Calculated properties

r2SCAN+rVV10 predicts that AlN, layered hexagonal, buckling suppressed by constraint, cation-site dopants Zn (16.7%) and Ti (16.7%) (clamped to the wurtzite phase's (0001) plane at -2% biaxial strain, one quasi-random Al32Zn8Ti8N48 cell) has an effective coordination number of Al of 3.3, a mean bond length of Al of 1.787 Å, an effective coordination number of Zn of 3.2, a mean bond length of Zn of 1.874 Å, an effective coordination number of Ti of 3.5 and a mean bond length of Ti of 1.856 Å. r2SCAN+rVV10 gives Sr-Zr codoped zincblende AlN with 12.5% and 12.5% of the cations replaced, respectively (stress-free, one quasi-random Al36Sr6Zr6N48 cell) an effective coordination number of Al of 3.9, a mean bond length of Al of 1.915 Å, an effective coordination number of Zr of 3.9, a mean bond length of Zr of 2.066 Å, an effective coordination number of Sr of 4.0 and a mean bond length of Sr of 2.390 Å. r2SCAN+rVV10 gives Al/Mo co-doped orthorhombic Pbcn Hf0.5Zr0.5O2 with 12.5% Al and 6.25% Mo on the cation sites (stress-free, one quasi-random Hf13Zr13Al4Mo2O64 cell) an effective coordination number of Al of 5.4, a mean bond length of Al of 1.934 Å, an effective coordination number of Hf of 5.7, a mean bond length of Hf of 2.071 Å, an effective coordination number of Zr of 5.7 and a mean bond length of Zr of 2.089 Å. r2SCAN+rVV10 gives antipolar orthorhombic (Pbca) ZrO2 doped with 12.5 cat.% Al, charge-compensated by oxygen vacancies on 3.12% of the O sites (clamped to the polar phase's (111) plane at -2% biaxial strain, in its own lowest orientation, one quasi-random Zr28Al4O62 cell) an effective coordination number of Al of 5.1, a mean bond length of Al of 1.900 Å, an effective coordination number of Zr of 6.6, a mean bond length of Zr of 2.127 Å, an effective coordination number of O of 3.2 and a mean bond length of O of 2.090 Å. r2SCAN+rVV10 predicts that Zn-Sn codoped zincblende AlN with 4.17% and 4.17% of the cations replaced, respectively (stress-free, one quasi-random Al44Zn2Sn2N48 cell) has an effective coordination number of Al of 4.0, a mean bond length of Al of 1.892 Å, an effective coordination number of Sn of 4.0, a mean bond length of Sn of 2.042 Å, an effective coordination number of Zn of 4.0 and a mean bond length of Zn of 2.018 Å.